According to DFT-r2SCAN, MgAg5Zn4 (space group P4/mmm, tetragonal) has an unscreened Drude plasma energy of 8.63 eV, a minimum Drude plasma frequency over polarization directions of 7.86 eV, a localised surface plasmon Q factor (−ε1/ε2) for 633 nm light of 1.6, a solar absorptance of an opaque sample of 18 %, a T_lum (film thickness 10 nm) of 37 % and an energy width ΔE of the hyperbolic window of 0.00 eV.
According to r²SCAN+rVV10, La6SbAs2S3 (space group C2/m, monoclinic) has an unscreened Drude plasma energy of 3.56 eV, a minimum Drude plasma frequency over polarization directions of 3.34 eV, a lowest bulk plasmon energy of 1.42 eV, an above-plasmon transparency window width of 0.30 eV, a solar absorptance of an opaque sample of 60 % and a T_lum (film thickness 10 nm) of 59 %.
According to DFT-r2SCAN, Mn2FeAl (space group Pmmm, orthorhombic) has an unscreened Drude plasma energy of 2.36 eV, a minimum Drude plasma frequency over polarization directions of 1.31 eV, a lowest bulk plasmon energy of 17.96 eV, a localised surface plasmon Q factor (−ε1/ε2) for 633 nm light of 0.09, a solar absorptance of an opaque sample of 41 % and a T_lum (film thickness 10 nm) of 22 %.
At the DFT-r2SCAN level, Ca2NiPd2 (space group Immm, orthorhombic) shows an unscreened Drude plasma energy of 3.41 eV, a minimum Drude plasma frequency over polarization directions of 2.85 eV, a lowest bulk plasmon energy of 8.08 eV, a localised surface plasmon Q factor (−ε1/ε2) for 633 nm light of 0.26, a solar absorptance of an opaque sample of 45 % and a T_lum (film thickness 10 nm) of 34 %.
At the DFT-r2SCAN level, ScCuP2 (space group P4/nmm, tetragonal) shows an unscreened Drude plasma energy of 5.12 eV, a minimum Drude plasma frequency over polarization directions of 1.55 eV, a lowest bulk plasmon energy of 18.55 eV, a solar absorptance of an opaque sample of 45 %, a T_lum (film thickness 10 nm) of 29 % and an energy width ΔE of the hyperbolic window of 0.60 eV.
According to DFT-r2SCAN, V4Mo3Ru (space group Pmmm, orthorhombic) has an unscreened Drude plasma energy of 6.15 eV, a minimum Drude plasma frequency over polarization directions of 5.82 eV, a lowest bulk plasmon energy of 11.16 eV, a localised surface plasmon Q factor (−ε1/ε2) for 633 nm light of 0.13, a solar absorptance of an opaque sample of 34 % and a T_lum (film thickness 10 nm) of 15 %.
At the DFT-r2SCAN level, Hf2Ni2Ag (space group P4/mbm, tetragonal) shows an unscreened Drude plasma energy of 3.90 eV, a minimum Drude plasma frequency over polarization directions of 3.37 eV, a lowest bulk plasmon energy of 14.20 eV, a solar absorptance of an opaque sample of 43 %, a T_lum (film thickness 10 nm) of 26 % and an energy width ΔE of the hyperbolic window of 0.00 eV.
At the DFT-r2SCAN level, HfZrAg2Ge4 (space group P4mm, tetragonal) shows an unscreened Drude plasma energy of 4.47 eV, a minimum Drude plasma frequency over polarization directions of 3.62 eV, a lowest bulk plasmon energy of 15.57 eV, a localised surface plasmon Q factor (−ε1/ε2) for 633 nm light of 0.08, a solar absorptance of an opaque sample of 40 % and a T_lum (film thickness 10 nm) of 19 %.
According to DFT-r2SCAN, Ni6SnSi (space group P4/mmm) has an unscreened Drude plasma energy of 1.98 eV, a lowest bulk plasmon energy of 18.10 eV, a localised surface plasmon Q factor (−ε1/ε2) for 633 nm light of 0.61, a solar absorptance of an opaque sample of 34 %, a T_lum (film thickness 10 nm) of 22 % and an energy width ΔE of the hyperbolic window of 0.00 eV.
According to DFT-r2SCAN, HfIrGe (space group P-62m, hexagonal) has an unscreened Drude plasma energy of 3.05 eV, a minimum Drude plasma frequency over polarization directions of 0.73 eV, a lowest bulk plasmon energy of 18.36 eV, an interband threshold energy Eib of 0.61 eV, a solar absorptance of an opaque sample of 51 % and a T_lum (film thickness 10 nm) of 25 %.
According to DFT-r2SCAN, WFe2 (space group Fd-3m) has an unscreened Drude plasma energy of 4.05 eV, a lowest bulk plasmon energy of 21.74 eV, a solar absorptance of an opaque sample of 40 %, a T_lum (film thickness 10 nm) of 13 % and an average interband dielectric loss factor ε″ over the 800–2500 nm band of 45.
At the DFT-r2SCAN level, Hf4Sn2CN (space group P-3m1, trigonal) shows an unscreened Drude plasma energy of 5.25 eV, a minimum Drude plasma frequency over polarization directions of 2.99 eV, a lowest bulk plasmon energy of 16.90 eV, a solar absorptance of an opaque sample of 42 %, a T_lum (film thickness 10 nm) of 27 % and an energy width ΔE of the hyperbolic window of 0.00 eV.
At the DFT-r2SCAN level, Zr5SnSi2 (space group I4/mcm, tetragonal) shows an unscreened Drude plasma energy of 2.29 eV, a lowest bulk plasmon energy of 16.93 eV, a solar absorptance of an opaque sample of 48 %, a T_lum (film thickness 10 nm) of 28 %, an energy width ΔE of the hyperbolic window of 0.00 eV and an average interband dielectric loss factor ε″ over the 800–2500 nm band of 34.
At the DFT-r2SCAN level, AgAl6 (space group R-3, rhombohedral) shows an unscreened Drude plasma energy of 8.91 eV, a minimum Drude plasma frequency over polarization directions of 8.85 eV, a lowest bulk plasmon energy of 15.60 eV, a localised surface plasmon Q factor (−ε1/ε2) for 633 nm light of 1.0, a solar absorptance of an opaque sample of 14 % and a T_lum (film thickness 10 nm) of 9 %.
At the DFT-r2SCAN level, Zr6NiC4 (space group Cmcm) shows an unscreened Drude plasma energy of 2.75 eV, a minimum Drude plasma frequency over polarization directions of 1.69 eV, a lowest bulk plasmon energy of 18.90 eV, a solar absorptance of an opaque sample of 49 %, a T_lum (film thickness 10 nm) of 32 % and an energy width ΔE of the hyperbolic window of 0.00 eV.
At the DFT-r2SCAN level, Ba2Au4Ga3Si (space group P-4m2) shows an unscreened Drude plasma energy of 4.23 eV, a minimum Drude plasma frequency over polarization directions of 2.50 eV, a lowest bulk plasmon energy of 11.10 eV, a localised surface plasmon Q factor (−ε1/ε2) for 633 nm light of 0.32, a solar absorptance of an opaque sample of 36 % and a T_lum (film thickness 10 nm) of 25 %.